Simulation summary

r²SCAN+DMFT at 600 K with a fixed double counting gives Nb2Mn3Te [C2] (double counting: fixed, bands: r2scan, kelvin: 600) a magnetic-ion contribution to the states at the poorer edge of the DMFT gap (0 if there is no gap or a wide band sets it) of 0.00 %.
r2SCAN gives Cs3RbAu4 [Pm-3m] a calculated E_gap of 1.96 eV.
r²SCAN+rVV10 gives Mg5SiP2 [P6_3/mmc] a calculated E_gap of 0.19 eV.
r²SCAN+U gives Cu3O2 [I4_1/amd] a bulk modulus B of 131 GPa.
r²SCAN+rVV10 gives LaBiSnS5 [Pnma] a calculated E_gap of 0.77 eV.
r2SCAN gives ReMn2GeC [Cmcm] a magnetization M of 0.00 μB/atom.
r²SCAN+rVV10 gives Mn2InTiTe5 [P3] a ΔE_f of -0.57 eV per atom.
r2SCAN predicts that HfVZn2 [R3m] has a ρ of 9.57 g/cc, a decomposition energy ΔE_d (compound minus competing phases) of -1 meV per atom, an E_coh of 3.71 eV per atom and a density of states at the Fermi level of 0.48 per eV per atom.
r2SCAN predicts that SrGa2GeN4 [Cmc2_1] has a magnetization M of 0.00 μB/atom.
r²SCAN+U predicts that MnGa3O6 [P1] has a ΔE_f of -2.12 eV per atom.
r2SCAN gives BaCrHfO6 [P-1] a ρ of 5.99 g/cc, a decomposition energy ΔE_d (compound minus competing phases) of 76 meV per atom and an E_coh of 6.13 eV per atom.
r²SCAN+rVV10 predicts that ordered MoSe0.5S1.5 [P3m1] has a ρ of 5.44 g/cc, a decomposition energy ΔE_d (compound minus competing phases) of 7 meV per atom and an E_coh of 4.91 eV per atom.
r2SCAN gives Ba3V4Ag3 [Cmcm] a volume of 27.4 Å^3/atom.
r²SCAN+rVV10 predicts that YRu3P4 [Cmcm] has a magnetization M of 0.00 μB/atom.
a photovoltaic cell's simulation (drift-diffusion, with HSE06's gap and AMSET on r²SCAN's bands) predicts that MgZn3Se4 [Pmn21] has a power conversion efficiency under 450 nm laser illumination of 64.0 %, a J–V curve fill factor at a laser wavelength of 450 nm of 84 %, a short-circuit current density J_sc normalized to laser irradiance at 450 nm of 354 mA/W and an open-circuit voltage (V_OC) at a laser wavelength of 450 nm of 2.15 V.
r²SCAN+U predicts that Fe4W2O9 [Cc] has a ρ of 7.25 g/cc and a decomposition energy ΔE_d (compound minus competing phases) of 86 meV per atom.
r2SCAN gives Cs3AuSn4 [P-4m2] a ΔE_f of -0.38 eV per atom.
PBEsol+DMFT at 600 K with a fixed double counting, paramagnetic predicts that ZrTiVMn3 [P6_3mc] (double counting: fixed, bands: pbesol, kelvin: 600) has a DMFT-calculated electronic gap of the paramagnet of 0.0 eV, a correlation-induced mass enhancement calculated with DMFT of 1.83, a linear specific-heat coefficient γ (DMFT, per f.u.) of 39.2 mJ/(mol K²), a largest long-lived local moment of the paramagnet along a single axis from dynamical mean-field theory of 0.91 μB and a maximum DMFT instantaneous local moment √⟨m_z²⟩ of 2.30 μB.
r2SCAN gives K15BiO4(PO4)4 [I-4] a ρ of 2.95 g/cc and an E_coh of 4.30 eV per atom.
r²SCAN+rVV10 gives Ni2GeS4 [Pnma] a volume of 17.2 Å^3/atom.
r²SCAN+rVV10 gives Bi2InTe3 [P2/m] a calculated E_gap of 0.00 eV.
r2SCAN predicts that Be4O2(CON2) [Amm2] has a calculated E_gap of 2.91 eV.
r2SCAN predicts that Sc2Mn5 [P1] has a ρ of 5.11 g/cc, a decomposition energy ΔE_d (compound minus competing phases) of 20 meV per atom, an E_coh of 3.56 eV per atom and a density of states at the Fermi level of 0.77 per eV per atom.
r²SCAN+rVV10 gives Ta2Ni5Ir2Se [I4/mmm] a ΔE_f of -0.46 eV per atom.
r2SCAN predicts that BaLa2Ga2As4 [Pc] has a volume of 27.9 Å^3/atom.
r2SCAN predicts that Sr2CoO4 [P2_1/c] has a shear elastic modulus of 40 GPa and an E-modulus of 105 GPa.
r²SCAN+U gives KTi2F7 [P2/m] a shear elastic modulus of 39 GPa and an E-modulus of 101 GPa.
r2SCAN gives InRuO3 [P6_3] a ΔE_f of -1.31 eV per atom.
r²SCAN+U gives NiGaO3 [P21/c] a calculated E_gap of 0.40 eV.
r2SCAN gives ZnWN2 [P6_3mc] a volume of 10.5 Å^3/atom.
r²SCAN+rVV10 predicts that the (31-1) surface plane of BiAuSe2 [C2/m] has a WF of 4.63 eV.
r2SCAN gives CaMnTiN3 [Cc] a magnetization M of 0.67 μB/atom.